Calculated properties

derived from a search for surface states (r2SCAN) predicts that thortveitite-type In2Si2O7 has a surface band gap as a percentage of the bulk gap at the semi-local level of 83 %.
r²SCAN gives Mn2Co3Si (space group P-3m1) a V/N of 11.1 Å³/atom.
DD-r2SCANH with spin-orbit coupling predicts that ordered ZnTe0.2Se0.8 (space group I-4m2) has a calculated electronic band gap of 2.26 eV.
HSE06+D3 predicts that GeS2 (space group R-3m) (spin-unpolarized) has a calculated minimum direct energy gap of 1.57 eV and a D_calc of 3.99 g/cm^3. Experiment gives GeS2 (phase not stated) a density of 2.94 g/cm³ (287 K).